Computed values

crystal; symmetry; method; result; measured
orthorhombic RuOBrCl; Imm2, #44; r2SCAN+rVV10; maximum sphere-projected spin moment 0.58 μ_B; -
erythrosiderite (K2FeCl5·H2O); -; r2SCAN+U; "maximum sphere-projected spin moment 3.94 μ_B; energy difference E_non-AM − E_AM between the most stable non-altermagnetic and altermagnetic orders -5.0 meV per magnetic atom"; ordered moment = 3.9 μB (for Fe, neutron powder diffraction)
orthorhombic Rb2KPuO5 (rubidium potassium plutonium oxide); Immm, #71; r2SCAN+U; maximum sphere-projected spin moment 1.15 μ_B; -
Cd4MnTe4Se; I-4; r2SCAN+rVV10; maximum sphere-projected spin moment 4.37 μ_B; -
Nb6MnRu; I4/mmm; DFT-r2SCAN; maximum sphere-projected spin moment 2.96 μ_B; -
rhombohedral ZnNi2WO6 (zinc nickel tungsten oxide); R3, #146; r2SCAN+U; maximum sphere-projected spin moment 1.68 μ_B; -
trigonal TlCrRuO6 (thallium chromium ruthenium oxide); P312, #149; DFT-r2SCAN; "maximum sphere-projected spin moment 1.58 μ_B; energy difference E_non-AM − E_AM between the most stable non-altermagnetic and altermagnetic orders -10 meV per magnetic atom"; -
monoclinic Ca2TiWO6 (calcium titanium tungsten oxide); P2_1/c, #14; r2SCAN+U; "maximum sphere-projected spin moment 0.85 μ_B; energy difference E_non-AM − E_AM between the most stable non-altermagnetic and altermagnetic orders -22 meV per magnetic atom"; -